First-principles data

We ran r²SCAN on B3Ba5CNO9 (C222_1, #20) and found that its largest longitudinal e is 0.11 C/m², its largest longitudinal d is 2.3 pC/N, its largest shear d is 13.6 pC/N, its size of hydrostatic d is 0.0 pC/N, its largest longitudinal g is 21.5 mV m/N and its largest thickness coupling k2 is 0.1 %. When GeKLaS4 (P2_1, #4) is calculated with r²SCAN+rVV10 and r²SCAN, the largest longitudinal e is 0.77 C/m², the largest longitudinal d is 15.6 pC/N, the largest shear d is 17.8 pC/N, the size of hydrostatic d is 10.7 pC/N, the largest longitudinal g is 120 mV m/N and the largest thickness coupling k2 is 8.8 %. When MgO6WZr (P4_2nm, #102) is calculated with r²SCAN, the largest longitudinal e is 0.37 C/m², the largest longitudinal d is 1.6 pC/N, the largest shear d is 3.7 pC/N, the size of hydrostatic d is 1.0 pC/N, the largest longitudinal g is 4.8 mV m/N and the largest thickness coupling k2 is 0.1 %. When La3NiAlS7 (P63) is calculated with r²SCAN and HSE06, the largest longitudinal e is 1.56 C/m², the largest longitudinal d is 57.3 pC/N, the largest shear d is 60.2 pC/N, the size of hydrostatic d is 16.5 pC/N, the largest longitudinal g is 227 mV m/N and the largest thickness coupling k2 is 19.9 %. When zinc monosulfide (ZnS) (P3m1, #156) is calculated with r²SCAN, the largest longitudinal e is 0.16 C/m², the largest longitudinal d is 1.6 pC/N, the largest shear d is 2.7 pC/N, the size of hydrostatic d is 0.0 pC/N, the largest longitudinal g is 20.6 mV m/N and the largest thickness coupling k2 is 0.2 %. We ran r²SCAN+U and HSE06 on Fe2La2O7Sr (I4mm, #107) and found that its largest longitudinal e is 2.09 C/m², its largest longitudinal d is 10.8 pC/N, its largest shear d is 11.4 pC/N, its size of hydrostatic d is 3.8 pC/N, its largest longitudinal g is 35.6 mV m/N and its largest thickness coupling k2 is 5.5 %. When Mn3O8Ti (P6_3mc, #186) is calculated with r²SCAN+U and HSE06, the largest longitudinal e is 0.74 C/m², the largest longitudinal d is 3.1 pC/N, the largest shear d is 5.2 pC/N, the size of hydrostatic d is 4.3 pC/N, the largest longitudinal g is 18.0 mV m/N and the largest thickness coupling k2 is 1.4 %. When Ti2FePtSb2 (I-42d) is calculated with r²SCAN, the largest longitudinal e is 1.78 C/m², the largest longitudinal d is 13.5 pC/N, the largest shear d is 31.5 pC/N, the size of hydrostatic d is 0.0 pC/N, the largest longitudinal g is 41.6 mV m/N and the largest thickness coupling k2 is 4.3 %.